Calculated properties

Task: estimate the r2SCAN result for a Zn atom (bonded to 4 O; 3.59 Å from the defect) at interstitial H (charge -1; as H on metal; nearest metals In at 1.7 Å, In at 3.0 Å, Ga at 3.2 Å, In at 3.3 Å and Zn at 3.6 Å) in amorphous InGaZnO4 of low density (4.75 g/cm³) (remark: not checked against measurements; a learned potential made the glass; usually not the lowest form at this charge; without the cell's charged background, about 0.2 eV higher per unit of positive charge; with the core hole its sign may differ).
Answer: initial-state Zn 1s binding energy relative to the average for zinc in the defect-free film -0.28 eV and initial-state chemical shift of the Zn 1s XPS binding energy from the same atom's defect-free value 0.00 eV

Task: estimate the r2SCAN result for a Zn atom (bonded to 4 O; to 5 O without the defect; 3.46 Å from the defect) at an O vacancy (charge 0; the missing O was bonded to 4 Zn; nearest metals Zn at 1.4 Å, Zn at 1.9 Å, Zn at 1.9 Å, Ga at 3.3 Å and Zn at 3.5 Å) in amorphous oxide of Ga and Zn in the atomic ratio 1:5 (remark: not checked against measurements; a learned potential made the glass; with the core hole its sign may differ).
Answer: initial-state Zn 1s binding energy relative to the average for zinc in the defect-free film 0.49 eV and initial-state chemical shift of the Zn 1s XPS binding energy from the same atom's defect-free value 0.10 eV

Q: What does r2SCAN give for a Zn atom (neighbours O at 1.94, 1.97 and 2.03 Å; H at 1.67 Å; nearest metal Zn at 2.78 Å; 1.67 Å from the defect) at an O vacancy holding two H (charge +2; as one H on metal and a hydroxyl; the missing O was bonded to 4 Zn; nearest metals Zn at 2.0 Å, Zn at 2.3 Å, Zn at 2.3 Å, Zn at 2.3 Å and Zn at 3.5 Å) in amorphous InGaZnO_x (In/Ga/Zn molar ratio 1/1/4) (remark: not checked against measurements; a learned potential made the glass; without the cell's charged background, about 0.2 eV higher per unit of positive charge; with the core hole its sign may differ)?
A: The initial-state Zn 1s binding energy relative to the average for zinc in the defect-free film is 0.65 eV and the initial-state chemical shift of the Zn 1s XPS binding energy from the same atom's defect-free value is 0.82 eV.

Q: What does r2SCAN give for a Zn atom (bonded to 4 O; 2.31 Å from the defect) at interstitial H (charge -1; as a hydroxyl; nearest metals Zn at 2.3 Å, Zn at 2.4 Å, In at 2.7 Å, Zn at 2.7 Å and Zn at 2.8 Å) in amorphous In-Zn oxide (In:Zn = 1:3) (remark: not checked against measurements; a learned potential made the glass; it may ionize in a larger cell; metals trap two of the electrons, and in HSE06 such forms are almost never as stable as charge +1; without the cell's charged background, about 0.2 eV higher per unit of positive charge; with the core hole its sign may differ)?
A: The initial-state Zn 1s binding energy relative to the average for zinc in the defect-free film is -0.11 eV and the initial-state chemical shift of the Zn 1s XPS binding energy from the same atom's defect-free value is 0.01 eV.

Task: estimate the r2SCAN result for a Zn atom (bonded to 4 O; 3.47 Å from the defect) at an O vacancy (charge 0; the missing O was bonded to 1 In, 1 Ga and 2 Zn; nearest metals Ga at 1.5 Å, In at 2.0 Å, Zn at 2.1 Å, Zn at 2.8 Å and Zn at 2.9 Å) in amorphous InGaZnO_x (In/Ga/Zn molar ratio 5/1/6) (remark: not checked against measurements; a learned potential made the glass; with the core hole its sign may differ).
Answer: initial-state Zn 1s binding energy relative to the average for zinc in the defect-free film -0.03 eV and initial-state chemical shift of the Zn 1s XPS binding energy from the same atom's defect-free value -0.03 eV

Task: estimate the r2SCAN result for a Zn atom (bonded to 4 O; 3.09 Å from the defect) at an O vacancy holding one H (charge +1; as H on metal; the missing O was bonded to 3 In; nearest metals In at 2.0 Å, In at 2.3 Å, In at 2.5 Å, Zn at 3.6 Å and In at 3.7 Å) in amorphous InGaZnO_x (In/Ga/Zn molar ratio 3/1/2) (remark: not checked against measurements; a learned potential made the glass; without the cell's charged background, about 0.2 eV higher per unit of positive charge; with the core hole its sign may differ).
Answer: initial-state Zn 1s binding energy relative to the average for zinc in the defect-free film 0.19 eV and initial-state chemical shift of the Zn 1s XPS binding energy from the same atom's defect-free value -0.03 eV

Task: estimate the r2SCAN result for a Zn atom (bonded to 3 O and 1 H; to 4 O without the defect; 1.88 Å from the defect) at an O vacancy holding one H (charge -1; as H on metal; the missing O was bonded to 1 Ga and 3 Zn; nearest metals Ga at 1.8 Å, Zn at 1.9 Å, Zn at 2.2 Å, Zn at 2.6 Å and Zn at 3.3 Å) in amorphous InGaZnO_x (In/Ga/Zn molar ratio 1/3/6) (remark: not checked against measurements; a learned potential made the glass; metals trap two of the electrons, and in HSE06 such forms are almost never as stable as charge +1; without the cell's charged background, about 0.2 eV higher per unit of positive charge; with the core hole its sign may differ).
Answer: initial-state Zn 1s binding energy relative to the average for zinc in the defect-free film 1.00 eV and initial-state chemical shift of the Zn 1s XPS binding energy from the same atom's defect-free value 0.75 eV

Q: What does r2SCAN give for a Zn atom (bonded to 5 O; 2.60 Å from the defect) at interstitial H (charge -1; as a hydroxyl; nearest metals Zn at 2.3 Å, Zn at 2.6 Å, Zn at 2.6 Å, Zn at 2.6 Å and Zn at 2.7 Å) in amorphous oxide of In and Zn in the atomic ratio 1:2 (remark: not checked against measurements; a learned potential made the glass; it may ionize in a larger cell; metals trap two of the electrons, and in HSE06 such forms are almost never as stable as charge +1; without the cell's charged background, about 0.2 eV higher per unit of positive charge; with the core hole its sign may differ)?
A: The initial-state Zn 1s binding energy relative to the average for zinc in the defect-free film is 0.05 eV and the initial-state chemical shift of the Zn 1s XPS binding energy from the same atom's defect-free value is 0.16 eV.

Task: estimate the r2SCAN result for a Zn atom (neighbours O at 1.90, 1.94, 1.99 and 2.02 Å; nearest metal Zn at 2.95 Å; 2.53 Å from the defect) at interstitial H (charge +1; as a hydroxyl; nearest metals Ga at 2.4 Å, Zn at 2.5 Å, Zn at 2.6 Å, Zn at 3.1 Å and Ga at 3.2 Å) in amorphous InGaZnO_x (In/Ga/Zn molar ratio 5/1/3) (remark: not checked against measurements; a learned potential made the glass; includes a lasting rearrangement of the glass; without the cell's charged background, about 0.2 eV higher per unit of positive charge; with the core hole its sign may differ).
Answer: initial-state Zn 1s binding energy relative to the average for zinc in the defect-free film 0.05 eV and initial-state chemical shift of the Zn 1s XPS binding energy from the same atom's defect-free value 0.18 eV

Q: What does r2SCAN give for a Zn atom (bonded to 4 O; 2.67 Å from the defect) at an O vacancy holding one H (charge +1; as H on metal; the missing O was bonded to 1 In and 2 Zn; nearest metals In at 1.8 Å, Zn at 2.1 Å, Zn at 2.7 Å, In at 3.6 Å and In at 3.6 Å) in amorphous oxide of In and Zn in the atomic ratio 5:1 (remark: not checked against measurements; a learned potential made the glass; without the cell's charged background, about 0.2 eV higher per unit of positive charge; with the core hole its sign may differ)?
A: The initial-state Zn 1s binding energy relative to the average for zinc in the defect-free film is 0.41 eV and the initial-state chemical shift of the Zn 1s XPS binding energy from the same atom's defect-free value is 0.50 eV.

Task: estimate the r2SCAN result for a Zn atom (neighbours O at 1.87, 1.87 and 2.07 Å; H at 1.81 Å; nearest metal In at 2.93 Å; 1.81 Å from the defect) at an O vacancy holding one H (charge +1; as H on metal; the missing O was bonded to 3 In and 1 Zn; nearest metals Zn at 1.9 Å, In at 2.2 Å, In at 2.3 Å, In at 2.7 Å and Zn at 3.6 Å) in amorphous InGaZnO_x (In/Ga/Zn molar ratio 1/1/2) (remark: not checked against measurements; a learned potential made the glass; includes a lasting rearrangement of the glass; without the cell's charged background, about 0.2 eV higher per unit of positive charge; with the core hole its sign may differ).
Answer: initial-state Zn 1s binding energy relative to the average for zinc in the defect-free film 0.89 eV and initial-state chemical shift of the Zn 1s XPS binding energy from the same atom's defect-free value 0.81 eV

Task: estimate the r2SCAN result for a Zn atom (bonded to 4 O; 3.93 Å from the defect) at an O vacancy holding one H (charge +1; as H on metal; the missing O was bonded to 3 Ga; nearest metals Ga at 1.8 Å, Ga at 2.0 Å, Ga at 2.3 Å, Zn at 3.2 Å and Ga at 3.3 Å) in amorphous oxide of Ga and Zn in the atomic ratio 2:1 (remark: not checked against measurements; a learned potential made the glass; without the cell's charged background, about 0.2 eV higher per unit of positive charge; with the core hole its sign may differ).
Answer: initial-state Zn 1s binding energy relative to the average for zinc in the defect-free film 0.22 eV and initial-state chemical shift of the Zn 1s XPS binding energy from the same atom's defect-free value 0.31 eV